Simulation summary

Pt2InSn2 [P63/mmc] by r²SCAN => density 11.47 g/cm^3, cohesive energy of the solid 4.61 eV per atom, density of states at the Fermi level 0.34 per eV per atom
Ca3Ni5In [Imma, No. 74] by PBE => density 5.68 g/cm^3, decomposition energy (negative if stable) 33 meV/atom, cohesive energy of the solid 3.75 eV per atom, density of states at the Fermi level 0.51 per eV per atom
Ta3BeB5 [Amm2, No. 38] by r²SCAN => density 11.98 g/cm^3, decomposition energy (negative if stable) 24 meV/atom, cohesive energy of the solid 7.23 eV per atom, density of states at the Fermi level 0.21 per eV per atom
NbRh3B [Pm-3m, No. 221] by r²SCAN => density 10.12 g/cm^3, decomposition energy (negative if stable) 267 meV/atom, cohesive energy of the solid 6.09 eV per atom, density of states at the Fermi level 0.79 per eV per atom
SnNbS2 [P-6m2, No. 187] by r²SCAN => density 5.19 g/cm^3, decomposition energy (negative if stable) 79 meV/atom, cohesive energy of the solid 4.81 eV per atom, density of states at the Fermi level 0.51 per eV per atom [lab value: SnNbS2 (P63/mmc): density 5.51 g/cm³ (X-ray density, X-ray powder diffraction)]
BaAcAl4 [P6/mmm, No. 191] by r²SCAN => density 4.37 g/cm^3, decomposition energy (negative if stable) 13 meV/atom, cohesive energy of the solid 3.69 eV per atom, density of states at the Fermi level 0.40 per eV per atom
Ba2EuPt2 [P-3m1, No. 164] by PBE => density 7.19 g/cm^3, decomposition energy (negative if stable) 36 meV/atom, cohesive energy of the solid 4.09 eV per atom, density of states at the Fermi level 0.75 per eV per atom
LaNiGa2 [Cmmm, No. 65] by r²SCAN => density 7.09 g/cm^3, decomposition energy (negative if stable) -7 meV/atom, cohesive energy of the solid 4.24 eV per atom, density of states at the Fermi level 0.64 per eV per atom
Nd4PO4Cl [P-3m1] by r²SCAN => density 6.04 g/cm^3, decomposition energy (negative if stable) 55 meV/atom
TlSeO2F [P21/m] by vdW-DF-cx => density 5.67 g/cm^3, decomposition energy (negative if stable) -3 meV/atom
TlSbO3 [Fd-3m, No. 227] by r²SCAN+rVV10 => density 8.41 g/cm^3, decomposition energy (negative if stable) 49 meV/atom, cohesive energy of the solid 4.12 eV per atom
AcPt [Pm-3m, No. 221] by PBE => density 12.89 g/cm^3, decomposition energy (negative if stable) 145 meV/atom, cohesive energy of the solid 5.60 eV per atom, density of states at the Fermi level 0.67 per eV per atom